Task: estimate the HSE06 result for a H–S defect pair (H(i)–S(N)) in BN [F-43m, no. 216] (charge +1, spin 1/2, about Cs symmetry, nucleus: B with 4 N at 1.53 to 1.59 Å, 2.21 Å from the atom with the most spin, mean of 2 alike) (remark: this charge is never the stable one).
Answer: ¹¹B quadrupolar coupling constant CQ -0.45 MHz, η_EFG 0.14, Voronoi spin population of the atom 0.020 electrons, site-projected net spin of s character (PAW sphere) 0.003 electrons and spin-up minus spin-down p occupation in the atom's PAW sphere 0.003 electrons